SiO₂(101) (α-cristobalite, 4.9 single silanols/nm²), band of the antisymmetric C-H stretch of CH3 bonded to C (the lower in wavenumber of 2 such; 2 modes per cell) at the reacting site after the step O-H* + Hf(MeCp)2Me(OMe) → O-Hf(MeCp)2(OMe)* + CH4, 1.6 nm² cell
functional: DFT (PBEsol)
remark: not checked against measurements; the product may have lower forms
surface-normal component of the infrared intensity per cell: 2.9 km/mol

bare silicon (001) surface with a 2×1 reconstruction, band of the Si-Si stretch of SiH2 bonded to two Si (mixed with the motion of the slab's own bonds; Si-Si stretch of SiH2 bonded to Si; one mode per cell) at the reacting site after the step Si2H6(g) → Si2H5* + H* (at the two atoms of one dimer (bare Si and bare Si)), 2.4 nm² cell
functional: DFT (PBEsol)
remark: not checked against measurements; the product may have lower forms
surface-normal component of the infrared intensity per cell: 0.1 km/mol